Ba2V2O7 in No. 12, (110) face, 12.3 Å thick film by HSE06 => IP 6.7 eV
LaAuO3 in P21/m, (100) surface, 15.3 Å film by r²SCAN => IP 4.4 eV
MnTeMoO6, sheet by HSE06 => IP 7.8 eV
SrNiF4, (010) slab, ~7 Å thick, indexed on the ordered crystal's axes, outermost F replaced by Cl by PBEsol => IP 6.5 eV
SnS, isolated sheet by WC => IP 4.5 eV
CaGaI3 in No. 12, (110) face, 6.5 Å thick film by HSEsol => IP 6.5 eV
CrPO5, isolated sheet by r²SCAN => IP 7.7 eV
Ga2SSe2 in No. 8, (010) face, 7.5 Å thick film by HSE06 => IP 6.7 eV
Cs4KH5 in No. 166, (11-20) face, 6.5 Å thick film by HSE06 => IP 3.5 eV
AsP5 in No. 8, isolated sheet, 1-layer slab by r2SCAN+rVV10 (remark: doubtful) => IP 5.2 eV
Cs3Rb2I5 in No. 12, (100) face, 15.3 Å thick film by HSE06 => IP 5.5 eV
W2S3Te, Bi substituting for W (next to 5 S and 1 Te) in a sheet, 1 in 12 by r²SCAN (remark: doubtful) => IP 5.6 eV
SnSiGe2 in No. 44, (010) face, d_slab = 13.6 Å, hydrogen termination by r2SCAN+rVV10 => IP 4.2 eV
NaAlI4 in No. 82, (100) face, 14.3 Å thick film by r2SCAN+rVV10 => IP 6.8 eV
BiInO3 in No. 161, (11-20) face, 11.7 Å thick film by HSE06 => IP 6.8 eV
Mg2SiO4 in No. 70, (001) face, 8.1 Å thick film by HSE06 => IP 7.9 eV
Fr2SnI4 in No. 139, (100) face, 6.1 Å thick film by HSE06 => IP 5.1 eV
Tl2Cu2HfSe4 in No. 12, (010) face, 7.7 Å thick film by HISS+SOC => IP 5.9 eV
Tl3SeF in No. 11, (010) face, 8.5 Å thick film by BEEF-vdW => IP 4.5 eV
GaAl2As3 in No. 156, (11-20) face, 4.0 Å thick film by PBEsol+D3 => IP 5.4 eV
Ba2CaMoO6 in No. 12, (010) face, 11.7 Å thick film by HSE12s+SOC => IP 6.2 eV
Ba2CrO3F in No. 129, (100) face, 3.9 Å thick film by r²SCAN => IP 2.3 eV
NbO2 in No. 14, (001) face, 5.1 Å thick film by LDA => IP 5.3 eV
Sn2Si5 in No. 12, (100) face, d_slab = 16.4 Å, hydrogen termination by r2SCAN+rVV10 => IP 4.5 eV